Within rev-vdW-DF2, CHOH on Ir(111) with 1.9 hfac nm⁻² preadsorbed (1.61 nm² cell, hfac: hexafluoroacetylacetonate) (remark: this method missed its lab check on clean surfaces) is found to have a formation energy relative to CH4(g), H2O(g) and H2(g) of 0.87 eV.

Within DFT-r2SCAN, N on O's site near the interface of SiO2 on the polar faces of Al0.25Ga0.75N (5.5 Å into the amorphous SiO2 from interface 2, the N face, (000-1), of Al0.25Ga0.75N against SiO2, at a site bonded to 2 Si, Fermi level at the VBM of Al0.25Ga0.75N, against N2 molecules and O2 molecules) (remark: one site in one model; its depth differs with its charge; not checked against measurements) is found to have a ΔEf, charge state -1 of 7.51 eV.